Simulation summary

Calculations on Hg_Tl in TlGaF6 in #148 (1/4 substitution) with GGA-PBEsol yield a net spin moment of the cell of 1 μB and a largest spin moment on one atom of 0.293 μB.
With DFT-LDA, we obtain for the (100) TiV5 surface in #65 (4.3 Å thick) a work function of 4.0 eV.
Calculations on Gd substituting for Ti in ZrTiSe4 in P2/m (1 in 4) with optPBE-vdW yield a density of states within about 0.4 eV of the Fermi level of 0.249 states/eV per atom, a spin polarisation near the Fermi level of 2.59 %, a net spin moment of the cell of 6.906 μB and a largest spin moment on one atom of 6.745 μB.
With PBEsol+DMFT, we obtain for the (110) HfCrFeAl surface in #216 (8.6 Å thick) a largest lasting moment of a d shell in the paramagnet of 3.472 μB and a largest instantaneous moment of a d shell of 3.713 μB.
With SOGGA, we obtain for the (010) CuGa2AsSe2 surface in #36 (10.3 Å thick) an electron affinity of 4.0 eV.
With HSE06 hybrid DFT, we obtain for Y2RhZn6 in #164 a density of states within about 0.2 eV of the Fermi level of 0.486 states/eV per atom.
Calculations on a neutral Mo vacancy (site 2 of 2) in NbMo5Ir2 in P-4m2 (32-atom cell) with r2SCAN meta-GGA yield a mean outward shift of the defect site's first shell of neighbours of -0.049 Å and a largest shift of a host atom of 0.154 Å.
Calculations on the (100) surface of HgZn2Te3 in I-4m2 (8.8 Å film) with GGA-PBEsol yield an electron affinity of 3.8 eV.